DFT results

We ran DD-PBE0 on r2SCAN geometries on an extra Mo atom in amorphous sp²-bonded BN (mean over cells' lowest sites) (remark: not checked against measurements; the glass is a bond-switching model; the guest binds to a flaw of the glass in some cells; inside a band) and found that its transition level ε(3+/2+) measured from the VBM is -0.23 eV.
We ran r2SCAN with HSE06 band edges on the Co_{i} defect in ordered Mg0.5Zn0.5O (Pmc21) (an ordered alloy) (remark: a lower state may be missing; less sure for a partly filled d or f shell; an unsure finite-size correction; the host's gap may be too narrow) and found that its transition level ε(3+/2+) measured from the VBM is 0.31 eV, its transition level ε(3+/2+) measured down from the CBM is 3.56 eV, its transition level ε(2+/+) measured from the VBM is 2.42 eV and its transition level ε(2+/+) measured down from the CBM is 1.44 eV.
We ran DD-r2SCAN on P on In's site next to Se on P's site in zinc-blende InP (F-43m) (in its lowest form at each charge) (remark: the pair may not be bound) and found that its transition level ε(2+/+) measured from the VBM is 0.24 eV, its pressure coefficient of the (+2/+1) transition level relative to the valence band maximum is -2 meV/GPa and its ∂(E_CBM − ε(+2/+1))/∂P is 90 meV/GPa.
We ran HSE06 on the Hf_{Al}-Si_{Al} associate in α-alumina (R-3c) (in its lowest form at each charge) (remark: not checked against measurements) and found that its transition level ε(0/2-) measured from the VBM is 7.40 eV, its pressure coefficient of the (0/-2) transition level relative to the valence band maximum is 31 meV/GPa and its ∂(E_CBM − ε(0/-2))/∂P is 21 meV/GPa.